Computed values

TiCr3N4 [Pm-3m]; HSEsol (remark: not the ground state); calculated electronic band gap 0.00 eV
KCdSb [P4/nmm]; PBE0; calculated electronic band gap 0.00 eV